DFT results

Sr4ZrTi3O12 [Pmmm], +1% biaxial strain in the (010) plane by rigid-ion Morse (force field) => total energy per atom referenced to zero strain 2.692 meV per atom, direction-averaged in-plane stress σip (positive for tension) 3.349 GPa
monoclinic Ti3Hf2C2N3 [Cm], -1.5% biaxial strain in the (010) plane by SevenNet-0 (machine-learned potential) => total energy per atom referenced to zero strain 6.826 meV per atom, direction-averaged in-plane stress σip (positive for tension) -6.925 GPa
cubic AuCd3 [Pm-3m], +1.6% biaxial strain in the (001) plane, other dimensions held by MACE-MPA-0 (machine-learned potential) => total energy per atom referenced to zero strain 4.208 meV per atom, direction-averaged in-plane stress σip (positive for tension) 1.955 GPa
SiO2 [Pna21], -0.8% uniaxial strain along [001] by MACE-MPA-0 (machine-learned potential) => total energy per atom referenced to zero strain 0.194 meV per atom, uniaxial stress (tension positive) -0.498 GPa
orthorhombic MgCdZnO3 [Imm2], +3% uniaxial strain along [100], other dimensions held by MACE-MPA-0 (machine-learned potential) => total energy per atom referenced to zero strain 6.173 meV per atom, uniaxial stress (tension positive) 4.752 GPa
orthorhombic ZnSiO3 [Ibam], +2% biaxial strain in the (100) plane by MACE-MPA-0 (machine-learned potential) => total energy per atom referenced to zero strain 5.495 meV per atom, direction-averaged in-plane stress σip (positive for tension) 3.067 GPa
tetragonal Cu2MnGaSe4 [I-4], +0.8% biaxial strain in the (001) plane by PET-OMat-S (machine-learned potential) => total energy per atom referenced to zero strain 0.459 meV per atom, direction-averaged in-plane stress σip (positive for tension) 0.409 GPa
rhombohedral CdMgSn2O6 [R3], +2.4% biaxial strain in the (11-20) plane, other dimensions held by r2SCAN+D3(BJ) (remark: doubtful: it includes the strain energy of another functional's geometry) => total energy per atom referenced to zero strain 37.02 meV per atom